r2SCAN+rVV10 run on amorphous 37.3Al2O3-50.7SiO2-11.9B2O3 (mol%) (remark: a learned potential made the glass; this method failed its lab check; its conductivities tend to be low) finished: thermal conductivity at 100 K from Allen-Feldman theory = 0.425 W m⁻¹ K⁻¹, thermal conductivity at 150 K from Allen-Feldman theory = 0.615 W m⁻¹ K⁻¹, thermal conductivity at 200 K from Allen-Feldman theory = 0.753 W m⁻¹ K⁻¹, thermal conductivity at 250 K from Allen-Feldman theory = 0.855 W m⁻¹ K⁻¹, thermal conductivity at 400 K from Allen-Feldman theory = 1.03 W m⁻¹ K⁻¹, thermal conductivity at 500 K from Allen-Feldman theory = 1.09 W m⁻¹ K⁻¹